r²SCAN gives GdBiO3 [Pnma] (remark: the magnetic order is undecided) a site magnetic moment (max.) of 6.86 μB, a magnetisation μ0M of 0.00 T and an energetic preference for ferromagnetism over the lowest-lying alternative ordering of -1 meV per magnetic atom. r²SCAN+U gives Ni2V4O9 [Cc] (remark: the magnetic order is undecided) a site magnetic moment (max.) of 1.65 μB, a magnetisation μ0M of 0.16 T and an energetic preference for ferromagnetism over the lowest-lying alternative ordering of -22.3 meV per magnetic atom. r²SCAN predicts that Gd3As2Te [C2/m] (remark: the magnetic order is undecided) has a site magnetic moment (max.) of 7.04 μB, a magnetisation μ0M of 0.00 T, a magnitude of the spin polarization at the Fermi level of 0.00 % and an energetic preference for ferromagnetism over the lowest-lying alternative ordering of -12 meV per magnetic atom. r²SCAN predicts that Ba2VO4 [P21/c] (remark: the magnetic order is undecided) has a site magnetic moment (max.) of 0.67 μB, a magnetisation μ0M of 0.10 T and an energetic preference for ferromagnetism over the lowest-lying alternative ordering of 0.0 meV per magnetic atom. r²SCAN+U gives CrF3 [Imma] a site magnetic moment (max.) of 2.39 μB, a magnetisation μ0M of 0.00 T and an energetic preference for ferromagnetism over the lowest-lying alternative ordering of -22 meV per magnetic atom. As measured, CrF3 (rhombohedral VF3 type, R-3c) has an ordered moment of 3 μB (for Cr, neutron diffraction). r²SCAN predicts that Fe9Pb2Ge7 [P6/mmm] has a site magnetic moment (max.) of 2.48 μB, a magnetisation μ0M of 0.00 T, a magnitude of the spin polarization at the Fermi level of 0.00 % and an energetic preference for ferromagnetism over the lowest-lying alternative ordering of -8 meV per magnetic atom. HSE06 gives ScVO3 [Pnma] a site magnetic moment (max.) of 1.51 μB, a magnetisation μ0M of 0.00 T and an energetic preference for ferromagnetism over the lowest-lying alternative ordering of -2 meV per magnetic atom. r²SCAN predicts that CaRuO4 [P-1] has a site magnetic moment (max.) of 0.80 μB, a magnetisation μ0M of 0.00 T and an energetic preference for ferromagnetism over the lowest-lying alternative ordering of -17 meV per magnetic atom. r²SCAN predicts that Co3In2O8 [C2/m] (remark: the magnetic order is undecided) has a site magnetic moment (max.) of 0.32 μB, a magnetisation μ0M of 0.09 T, a magnitude of the spin polarization at the Fermi level of 100 % and an energetic preference for ferromagnetism over the lowest-lying alternative ordering of 3 meV per magnetic atom. r²SCAN+U predicts that FeV2O6 [C2/c] has a site magnetic moment (max.) of 3.44 μB, a magnetisation μ0M of 0.00 T and an energetic preference for ferromagnetism over the lowest-lying alternative ordering of -1 meV per magnetic atom. r²SCAN gives Ba3PdIn2 [Pnma] a site magnetic moment (max.) of 0.11 μB, a magnetisation μ0M of 0.00 T and a magnitude of the spin polarization at the Fermi level of 0.00 %. r²SCAN predicts that Mn2Sn3O8 [P63mc] has a site magnetic moment (max.) of 4.15 μB, a magnetisation μ0M of 0.00 T and an energetic preference for ferromagnetism over the lowest-lying alternative ordering of -17 meV per magnetic atom.